DFT results

When AgBC₄N₄ (space group P-43m, No. 215) is calculated with r2SCAN, the formation energy per atom is 0.30 eV per atom.
We ran r2SCAN on AlLi₃F₆ (space group R-3, No. 148) and found that its formation energy per atom is -3.45 eV per atom. Measurements on AlLi3F6 (rhomb) find a formation enthalpy of -3376.5 kJ/mol (298 K).